| Crystal | Symmetry | Functional | Remark | Formation energy [eV/atom] | lab value |
|---|---|---|---|---|---|
| VS2H | R3m, no. 160 | r²SCAN | doubtful: it includes the strain energy of another functional's geometry | -0.69 | - |
| Pb3HgS4 | P4/mmm, no. 123 | r²SCAN | - | -0.49 | - |
| TiWPtCu | Pm, no. 6 | PBEsol | - | -0.23 | - |
| Co5Al2In | Cmmm, no. 65 | r²SCAN | - | -0.17 | - |
| VPtSe4 | C2/m | rev-vdW-DF2 | - | -0.45 | - |
| Ca2PdAu3Cd2 | P3m1, no. 156 | HSE06 | - | -0.61 | - |
| V2ReS4Se2 | P3m1, no. 156 | r2SCAN+D3(BJ) | doubtful: it includes the strain energy of another functional's geometry | -0.78 | - |
| Mg2CoSn | P63/mmc | LDA | doubtful: it includes the strain energy of another functional's geometry | -0.14 | - |
| Nb3CrAl2C2 | P3m1, no. 156 | PBEsol | - | -0.46 | - |
| Pd3Ag2Bi | Cmmm, no. 65 | OFR2 | - | -0.13 | - |
| TaIr2Al5 | I4/mmm, no. 139 | PET-OMat-S (machine-learned potential) | - | -0.58 | - |
| Rb2WBr2I4 | I4/mmm, no. 139 | HSE06 | doubtful: it includes the strain energy of another functional's geometry | -0.92 | - |
| Cs2Rb2HgSb2 | R-3m, no. 166 | LDA | - | -0.54 | - |
| Ag2CdTiSSe3 | Amm2 | r²SCAN | - | -0.63 | - |
| GdCuAl4Ge2 | R-3m, no. 166 | PBEsol | - | -0.38 | - |
| Mg4SnTe4Se | Cm, no. 8 | r²SCAN | - | -0.90 | - |
| SrMnTeO6 | P312 | PBEsol | - | -1.89 | - |
| La2O2Cl5 | Cmmm, no. 65 | MACE-MPA-0 (machine-learned potential) | doubtful: it relaxed to a cell whose proportions differ from the given one's by over 8% | -1.90 | - |
| Al3P2As | Immm | mBEEF | - | -0.32 | - |
| CdI2-type silicon disulfide | P-3m1, no. 164 | rVV10 | - | -0.62 | SiS2 (Ibam): formation enthalpy = -250.6 kJ/mol, or -0.8658 eV/atom (298 K) |
| V11Ir | Immm, no. 71 | PET-OMat-S (machine-learned potential) | - | -0.19 | - |
| CaMnRhP2 | I-4m2, no. 119 | MACE-MPA-0 (machine-learned potential) | - | -0.92 | - |
| NbTaW4CN5 | Pm, no. 6 | optB88-vdW | doubtful: it includes the strain energy of another functional's geometry | -0.64 | - |
| Ga4Ge4Te3S | Pm, no. 6 | r2SCAN+rVV10 | doubtful: it includes the strain energy of another functional's geometry | -0.32 | - |